DFT results

Within DFT-r2SCAN, an O atom (bonded to 1 In and 2 Ga; 3.70 Å from the defect) at an O vacancy with one H 2.6 Å away (charge -1; as H on metal; the missing O was bonded to 2 In and 1 Ga; the metals nearest to the vacant site are Ga at 1.6 Å, In at 1.9 Å, In at 2.0 Å, Ga at 3.6 Å and In at 3.7 Å) in amorphous In-Ga oxide (In:Ga = 1:1) (remark: not checked against measurements; a learned potential made the glass; metals trap two of the electrons, and in HSE06 such forms are almost never as stable as charge +1; without the cell's charged background, about 0.2 eV higher per unit of positive charge; with the core hole its sign may differ) is found to have an initial-state O 1s binding-energy shift (relative to its element's mean in the defect-free film) of -0.16 eV and an initial-state O 1s binding-energy shift (relative to the same atom without the defect) of -0.07 eV. An O atom (bonded to 3 Ga; 2.41 Å from the defect) at an O vacancy holding one H (charge -1; as H on metal; the missing O was bonded to 3 Ga; nearest metals Ga at 1.5 Å, Ga at 1.5 Å, Ga at 1.8 Å, Ga at 3.3 Å and Ga at 3.5 Å) in amorphous gallium zinc oxide with an atomic Ga:Zn ratio of 5:1 was studied in DFT-r2SCAN (remark: not checked against measurements; a learned potential made the glass; metals trap two of the electrons; without the cell's charged background, about 0.2 eV higher per unit of positive charge; with the core hole its sign may differ), where its initial-state O 1s binding-energy shift (relative to its element's mean in the defect-free film) equals 0.61 eV and its initial-state O 1s binding-energy shift (relative to the same atom without the defect) equals -0.22 eV. An O atom (bonded to 1 In, 2 Ga and 1 Zn; 3.77 Å from the defect) at interstitial H (charge -1; as a hydroxyl; nearest metals Zn at 2.6 Å, In at 2.7 Å, Ga at 3.4 Å, Ga at 3.5 Å and Zn at 3.6 Å) in low-density amorphous InGaZnO₄ (5.24 g/cm³) was studied in DFT-r2SCAN (remark: not checked against measurements; a learned potential made the glass; metals trap two of the electrons, and in HSE06 such forms are almost never as stable as charge +1; includes a lasting rearrangement of the glass; without the cell's charged background, about 0.2 eV higher per unit of positive charge; with the core hole its sign may differ), where its initial-state O 1s binding-energy shift (relative to its element's mean in the defect-free film) equals 0.94 eV and its initial-state O 1s binding-energy shift (relative to the same atom without the defect) equals 0.07 eV. An O atom (bonded to 2 In and 1 Ga; 2.43 Å from the defect) at an O vacancy holding two H (charge 0; as two H on metals; the missing O was bonded to 2 In and 2 Ga; nearest metals Ga at 1.6 Å, Ga at 1.9 Å, In at 2.9 Å, In at 3.4 Å and In at 3.5 Å) in amorphous In-Ga-Zn-O (In:Ga:Zn = 3:2:1) was studied in DFT-r2SCAN (remark: not checked against measurements; a learned potential made the glass; includes a lasting rearrangement of the glass; with the core hole its sign may differ), where its initial-state O 1s binding-energy shift (relative to its element's mean in the defect-free film) equals 0.17 eV and its initial-state O 1s binding-energy shift (relative to the same atom without the defect) equals 0.70 eV. Within DFT-r2SCAN, an O atom (of a hydroxyl; neighbours Ga at 2.02 Å (which has 5 O), In at 2.17 Å (6 O), Zn at 2.23 Å (4 O); H at 0.969 Å; 0.97 Å from the defect) at interstitial H (charge -1; as a hydroxyl; nearest metals Ga at 2.5 Å, Zn at 2.7 Å, In at 2.7 Å, Ga at 3.0 Å and In at 3.0 Å) in amorphous In-Ga-Zn oxide (In:Ga:Zn = 1:4:1) (remark: not checked against measurements; a learned potential made the glass; it may ionize in a larger cell; metals trap two of the electrons, and in HSE06 such forms are almost never as stable as charge +1; includes a lasting rearrangement of the glass; without the cell's charged background, about 0.2 eV higher per unit of positive charge; with the core hole its sign may differ) is found to have an initial-state O 1s binding-energy shift (relative to its element's mean in the defect-free film) of 0.90 eV and an initial-state O 1s binding-energy shift (relative to the same atom without the defect) of 0.69 eV. An O atom (bonded to 4 In; 3.19 Å from the defect) at an O vacancy (charge 0; the missing O was bonded to 3 In; nearest metals In at 1.7 Å, In at 1.8 Å, In at 2.1 Å, In at 3.5 Å and In at 3.8 Å) in amorphous In-Zn oxide (In:Zn = 5:1) was studied in DFT-r2SCAN (remark: not checked against measurements; a learned potential made the glass; it may ionize in a larger cell; with the core hole its sign may differ), where its initial-state O 1s binding-energy shift (relative to its element's mean in the defect-free film) equals 0.30 eV and its initial-state O 1s binding-energy shift (relative to the same atom without the defect) equals -0.18 eV. Within DFT-r2SCAN, an O atom (bonded to 2 In and 1 Ga; 2.90 Å from the defect) at an O vacancy holding one H (charge +1; as H on metal; the missing O was bonded to 1 In and 2 Ga; nearest metals Ga at 1.6 Å, Ga at 2.8 Å, In at 2.8 Å, In at 2.9 Å and Zn at 3.2 Å) in amorphous In-Ga-Zn oxide (In:Ga:Zn = 1:2:1) (remark: not checked against measurements; a learned potential made the glass; without the cell's charged background, about 0.2 eV higher per unit of positive charge; with the core hole its sign may differ) is found to have an initial-state O 1s binding-energy shift (relative to its element's mean in the defect-free film) of -0.23 eV and an initial-state O 1s binding-energy shift (relative to the same atom without the defect) of -0.02 eV. Within DFT-r2SCAN, an O atom (bonded to 2 Ga and 2 Zn; 3.87 Å from the defect) at interstitial H (charge +1; as a hydroxyl; nearest metals Ga at 2.4 Å, Zn at 2.5 Å, Ga at 2.6 Å, Zn at 3.1 Å and Zn at 3.1 Å) in amorphous gallium zinc oxide with an atomic Ga:Zn ratio of 1:1 (remark: not checked against measurements; a learned potential made the glass; includes a lasting rearrangement of the glass; without the cell's charged background, about 0.2 eV higher per unit of positive charge; with the core hole its sign may differ) is found to have an initial-state O 1s binding-energy shift (relative to its element's mean in the defect-free film) of 0.49 eV and an initial-state O 1s binding-energy shift (relative to the same atom without the defect) of 0.01 eV.